First-principles data

Ba3W2O9(01-12) on a cubic C(100) substrate / r²SCAN+rVV10 / work of separation 0.821 J m-2 / shortest nearest-neighbour distance across the interface 1.28 Å / interface dipole (ID) -2.09 eV
P4mm BaTiO3(100) on Pm-3m BaSnO3(100) / r²SCAN+rVV10 with HSE06 band edges / VBO (BaTiO3 − BaSnO3) 0.325 eV / CBO (BaTiO3 − BaSnO3) 1.02 eV
Ru(10-11) contact to CdF2(110) / r²SCAN+rVV10 with HSE06 band edges (remark: this method failed a lab check: a barrier's change between two metals on one substrate) / ΦBn 0.471 eV / ΦBp 4.75 eV
(20-1)-oriented monoclinic ordered In0.8Ga0.2N surface (P21, monoclinic) / r²SCAN / E_surf 1.50 J m-2
cubic ZnS(110) on an AlN(11-20) substrate / r²SCAN+rVV10 / work of separation 1.03 J m-2 / shortest nearest-neighbour distance across the interface 1.95 Å / interface dipole (ID) 0.638 eV
tetragonal GeO2(100)/hexagonal CdSe(10-10) heterojunction / r²SCAN+rVV10 with HSE06 band edges / VBO (GeO2 − CdSe) -2.87 eV / CBO (GeO2 − CdSe) -0.576 eV
interface of In0.5Al0.5As with In0.25Ga0.75As0.25Sb0.75 grown on InP(001) / HSE06+SOC / CBO (In0.25Ga0.75As0.25Sb0.75 − In0.5Al0.5As) -0.00926 eV / VBO (In0.5Al0.5As − In0.25Ga0.75As0.25Sb0.75) -1.02 eV / theoretical Eg(In0.5Al0.5As) 1.43 eV / theoretical Eg(In0.25Ga0.75As0.25Sb0.75) 0.403 eV
P63/mmc Pm(0001) on P63mc AlN(0001)A, fit 2 / r²SCAN+rVV10 / shortest nearest-neighbour distance across the interface 2.34 Å / interface dipole (ID) 0.230 eV
BeO(10-10) on a Sr4As2O(110) substrate / r²SCAN+rVV10 / work of separation 0.821 J m-2 / shortest nearest-neighbour distance across the interface 2.37 Å / interface dipole (ID) 1.40 eV
AlF3(01-12) on a ZnSb2O6(101) substrate / r²SCAN+rVV10 / work of separation 1.55 J m-2 / shortest nearest-neighbour distance across the interface 1.78 Å / interface dipole (ID) 1.69 eV
hexagonal BN(0001)/AuI(001) heterojunction / r²SCAN+rVV10 with HSE06 band edges / VBO (BN − AuI) -1.71 eV / CBO (BN − AuI) 1.71 eV
Fm-3m RbBr(100) on P-421m BaS3(100), fit 2 / r²SCAN+rVV10 / work of separation 0.260 J m-2 / shortest nearest-neighbour distance across the interface 3.24 Å / interface dipole (ID) -0.917 eV
Fm-3m KBr(100) on F-43m AgI(100) / r²SCAN+rVV10 with HSE06 band edges / VBO (KBr − AgI) -1.64 eV / CBO (KBr − AgI) 1.60 eV
Pm-3m RuAl(110) on P63mc BeO(11-20) / r²SCAN+rVV10 (remark: this method failed a lab check: work of separation) / work of separation 0.999 J m-2
rhombohedral TiBa3O5 (R3c, rhombohedral) / r²SCAN / enthalpy of formation -3.15 eV atom⁻¹
cubic CuBC4N4 (P-43m, cubic) / HSE06 / theoretical band gap 4.83 eV